Computed values

[PET-OMAD-S (machine-learned potential)] ScTiIr intermetallic (space group P-62m): elastic constant C44 = 47.61 GPa, Poisson's ratio (Hill average) = 0.372, longitudinal speed of sound in a polycrystal = 4.541 km/s, transverse speed of sound in a polycrystal = 2.047 km/s, elastic Debye temperature = 264.1 K